First-principles data

r2SCAN+rVV10 predicts that ordered K0.5Na0.5SbSe2 (12-1) (P2/c, monoclinic) has a surface energy of 0.32 J/m2.

r2SCAN gives KZnAs (0001) (P63/mmc, hexagonal) a surface energy of 0.47 J/m2.

r2SCAN gives the (110) surface of Os2Ga5Al (Cmm2) a surface energy of 1.69 J/m2.

r2SCAN gives the (210) surface of Cd4Se3S (Pmn21) a surface energy of 0.35 J/m2.

PBEsol predicts that BeAl3 (111) (Pm-3m, cubic) has a surface energy of 1.02 J/m2.

r2SCAN gives Cu7Ge2 (10-11) (P-62m, hexagonal) a surface energy of 0.95 J/m2.

r2SCAN+rVV10 gives ordered Cd0.5Zn0.5Br2 (112) (I41cd, tetragonal) a surface energy of 0.24 J/m2.

r2SCAN gives Ba2Pd (221) (Fd-3m, cubic) a surface energy of 0.42 J/m2.

r2SCAN predicts that the (10-10) surface of Mg3Ta6O11 (P-3m1) has a surface energy of 1.76 J/m2.

r2SCAN gives the (31-1) surface of HfTi2O6 (P21/c) a surface energy of 0.78 J/m2.

r2SCAN gives ReTc2Si (110) (P4/mmm, tetragonal) a surface energy of 2.63 J/m2.

r2SCAN gives Y5Th3B20 (111) (P1, triclinic) a surface energy of 1.64 J/m2.

r2SCAN+rVV10 predicts that aluminum antimonide (113) (P-421m, tetragonal) has a surface energy of 0.68 J/m2.

r2SCAN gives the (10-10) surface of LiCaPO4 (P31c) (remark: perhaps lowered by a distortion) a surface energy of 1.42 J/m2.

r2SCAN+rVV10 predicts that Cs3NbTe4 (011) (Pnma, orthorhombic) has a surface energy of 0.23 J/m2.

r2SCAN+rVV10 gives Re4PS8Br2 (001) (P-1, triclinic) a surface energy of 0.17 J/m2.